Computed values

Within DFT-PBE, the (100) surface of CaMn5S6 (space group C2/m) (16.6 Å film) (remark: not the ground state) is found to have a surface energy γ of 0.77 J/m^2.
Within DFT (r2SCAN), a (0 1 0) slab of Ti2HfCN2 (space group #71) (6.6 Å film) is found to have a surface energy γ of 1.54 J/m^2.
Within DFT-PBEsol, a (1 1 0) slab of B1 indium nitride (6.6 Å film) is found to have a surface energy γ of 1.62 J/m^2.
Within SevenNet-l3i5 (machine-learned potential), the (10-10) surface of wurtzite CdS (space group P63mc) (14.3 Å film) is found to have a surface energy γ of 0.31 J/m^2.
A (11-20) slab of ordered Mg0.5Cd0.5S (space group #156) (6.1 Å film) was studied in DFT-PBEsol, where its surface energy γ equals 0.52 J/m^2.
Within PET-OMat-S (machine-learned potential), the (100) surface of Ni3Cu (space group I4/mmm) (3.5 Å film) is found to have a surface energy γ of 2.13 J/m^2.
A (0001) slab of hcp thallium (11.1 Å film) was studied in DFT-PBE, where its surface energy γ equals 0.26 J/m^2. Measurements on Tl (phase not stated) find a mean surface energy of 0.562 J/m² (525 to 559 K).
Within RPBE+D3, the (10-10) surface of wurtzite GaAs (space group P63mc) (10.3 Å film) (remark: doubtful: it includes the strain energy of another functional's geometry) is found to have a surface energy γ of 0.70 J/m^2. As measured, GaAs (zinc-blende, F-43m) has a surface energy of 0.86 J/m² ((110) face).
A (0 0 1) slab of monoclinic zinc tungstate (9.8 Å film) was studied in DFT-PBE (remark: doubtful: it includes the strain energy of another functional's geometry), where its surface energy γ equals 0.85 J/m^2.
Within DFT (r2SCAN), a (10-10) slab of aluminum nitride (AlN) (8.1 Å film) is found to have a surface energy γ of 2.39 J/m^2.
Within DFT-PBEsol, a (10-10) slab of BiPd (space group #194) (7.4 Å film) is found to have a surface energy γ of 0.84 J/m^2.
A (0 1 0) slab of alumotantite (aluminum tantalate) (11.3 Å film) was studied in MACE-MPA-0 (machine-learned potential), where its surface energy γ equals 1.02 J/m^2.
Within DFT-PBE, a (1 0 0) slab of RuCoNiSi6 (space group #44) (3.8 Å film) is found to have a surface energy γ of 1.38 J/m^2.
Within PET-OMAD-S (machine-learned potential), a (11-20) slab of AgAl (space group #166) (8.8 Å film) is found to have a surface energy γ of 1.15 J/m^2.
The (111) surface of Co (space group Fm-3m) (8.0 Å film) was studied in DFT-PBEsol, where its surface energy γ equals 2.45 J/m^2. Measurements on Co (Fm-3m) find a mean surface energy of 2.282 J/m² (high temperature, near melting point).
A (1 0 0) slab of CaPd2As2 (space group #139) (4.4 Å film) was studied in revPBE (remark: doubtful: it includes the strain energy of another functional's geometry), where its surface energy γ equals 0.66 J/m^2.